DFT results

Crystal & Space group & Case & Functional & Remark & Result \\
\hline
Li3Cu(SO4)2·2H2O & #1 & - & hybrid DFT (HSE06) & - & theoretical least direct gap 4.53 eV \\
CuMg2ScTe4 & #82 & - & r2SCAN+rVV10 & - & energy of formation -0.9 eV per atom \\
Tl2GaCl9 & #20 & (010) face & r2SCAN+rVV10 & - & semilocal ionisation energy 8.51 eV; semilocal electron affinity 6.96 eV \\
Ga2Nb3O8 & #8 & (201) face & DFT (r2SCAN) & may be polar & surface energy 0.8 J/m² \\
Li3MgTaO5 & #2 & - & DFT-PBEsol & - & density 5.47 g/cm³; energy above competing phases -3 meV/atom \\
LaNb2N4 & #63 & - & DFT (r2SCAN) & - & density 7.23 g/cm³; energy above competing phases -12 meV/atom; cohesive energy 6.50 eV/atom; states at Fermi level 0.19 per eV per atom \\
Mg2CdBe2Te5 & #5 & - & r2SCAN+rVV10 & - & theoretical band gap 2.6 eV \\
SnB2O4 & Ama2 & - & DFT (r2SCAN) & - & volume 10 Å³ per atom \\